Compound	Case	Theory	Remark	Result
non-crystalline HfO2 with 6.7 surface OH groups per square nanometer	reaction C3H7O* + H2O → iPrOH + OH* at a full inhibitor layer of isopropanol (bound by iPrOH + OH* → C3H7O* + H2O; 5.0 per nm²), 1.19 nm² supercell	rev-vdW-DF2//r2SCAN+rVV10	r2SCAN+rVV10 missed its lab check on layers' densities and losses; one patch of a glass that a learned potential made; other bonds change too; the product isn't quite the equation's	energy of the separated products relative to the separated reactants 0.06 eV
bare W(110)	W(CO)6 adsorbed on a full inhibitor layer of butanethiol (bound by BuSH → C4H9S* + ½ H2; 6.1 per nm²), less one molecule per cell,, 1.48 nm² cell, gas at 10 Pa	transition-state theory on optB88-vdW//r2SCAN+rVV10	not checked against measurements; the reference layer relaxed to a lower form; with estimated vibrations	common logarithm of the fraction of sites occupied by the intact molecule at equilibrium at 250 °C, disregarding reactions -6.5
bare Ru(0001)	reaction Ru(tmm)(CO)3 → C7H5O3Ru* + H* (by C-H scission; Ru(tmm)(CO)3 = tricarbonyl(trimethylenemethane)ruthenium) at a full inhibitor layer of (3-aminopropyl)triethoxysilane (bound by APTES → SiC9H22NO3* + ½ H2; 1.3 per nm²), 1.57 nm² cell	r2SCAN+rVV10	-	atoms-in-molecules (AIM) charge of the reacting Ru atom at the transition state 0.10 e; atoms-in-molecules (AIM) charge of the reacting C atom at the transition state -0.34 e; atoms-in-molecules (AIM) charge of the reacting H atom at the transition state -0.05 e
methylated amorphous SiO2 (a model of SiOCH), with 2.8 Si-CH3 and 1.4 OH per nm², carrying the product of O-H* + Ru(acac)2(CO)2 → O-Ru(acac)(CO)2* + Hacac	reaction Ru(acac)(CO)2* + H2 → RuH(CO)2* + Hacac, 1.45 nm² supercell, gas pressure 10 Pa	transition-state theory on optB88-vdW//r2SCAN+rVV10	not checked against measurements; one patch of a glass that a learned potential made; the slab may have a lower form	log10 of the net turnover frequency in s⁻¹ at 150 °C, neglecting competing reactions -4.5; log10 of the net turnover frequency in s⁻¹ at 250 °C, neglecting competing reactions -2.9; log10 of the net turnover frequency in s⁻¹ at 350 °C, neglecting competing reactions -2.1; log10 of the net turnover frequency in s⁻¹ at 450 °C, neglecting competing reactions -1.5
clean TiN(100)	reaction [C3H5O]* + Ru(EtCp)2 → EtCp* + [C3H5O]Ru(EtCp)* (Ru(EtCp)2 = bis(ethylcyclopentadienyl)ruthenium) at a full inhibitor layer of acetone (bound by acetone → C3H5O* + ½ H2; 3.4 per nm²), 1.78 nm² supercell, gas pressure 10 Pa	transition-state theory on r2SCAN+rVV10	not checked against measurements; from a constrained structure, not a true saddle; with estimated vibrations	Arrhenius activation energy of the surface reaction starting from the adsorbed state at 250 °C 4.87 eV; log10 of the pre-exponential factor for the reaction from the adsorbed state in s⁻¹ at 250 °C 13.5; lg(k/s⁻¹) for the reaction starting from the adsorbed state, 250 °C -33.4; log10 of the reaction probability at 250 °C -45.9
bare copper(111)	reaction Hf(NMe2)4 → Hf(NMe2)3* + NMe2* (Hf(NMe2)4 = tetrakis(dimethylamido)hafnium) at a full inhibitor layer of butanoic acid (bound by nPrCOOH → C4H7O2* + ½ H2; 6.1 per nm²), less one molecule per cell,, 1.48 nm² supercell	rev-vdW-DF2//r2SCAN+rVV10	not checked against measurements; a higher saddle may lie on the way; a surface atom is drawn up, over an unknown barrier; an unconfirmed saddle; the inhibitors move aside, over an unknown barrier	transition-state energy relative to the separated reactants 2.52 eV; ETS − EIS, with the adsorbed state as initial state (IS) 3.04 eV